Simulation summary

formula; space group; system; expt.; method; remark; magnetic moment [Bohr magnetons per atom]
Co6TiGe3Si3; P3m1, trigonal; biaxially strained by -3% in the (0001) plane; -; PBEsol; -; 0.03
CoFe2Mo3C; Fd-3m, cubic; -; -; PBE; -; 0.00
Ni3Ti; Pm-3m, cubic; constrained to the TiPt3 lattice; -; PBEsol; -; 0.00
PtVSe2Te2; P2/m, monoclinic; constrained to the WPtSe2Te2 lattice; -; r2SCAN+rVV10; -; 0.30
Fe7CoN2; P4/mmm, tetragonal; -; -; vdW-DF-cx; -; 1.85
Fe2Ni; Fm-3m, cubic; -; -; PBE; -; 2.17
rutile CoF2; -; biaxially strained by -3.6% in the (001) plane; -; r2SCAN+rVV10; -; 0.00
Heusler MnCo2Ga; Fm-3m; -; saturation moment per atom = 1 μB (cubic Heusler); revPBE; -; 1.02
LaYFe2O6; P4/mmm; -; -; PBEsol; -; 0.58
Ga3CoLu2; P63/mmc, hexagonal; -; -; PBE; -; 0.04
NbHf2TiO8; P2, monoclinic; -1.5% uniaxial deformation along [010]; -; vdW-DF-cx; -; 0.06
V3Zr2N5; R-3m, rhombohedral; constrained to the Zr2Nb3N5 lattice; -; PBE; doubtful; 0.14
V2PbP4O14; P-1, triclinic; constrained to the CdV2P4O14 lattice; -; PBEsol+U; -; 0.19
NiPtCoAl; Pmmm, orthorhombic; -; -; PBE; -; 0.45
RbNiHfF7; Cmcm; -; -; r2SCAN; -; 0.20
Ni4HCl; P-1; on the lattice of V4HCl; -; PBE; -; 0.42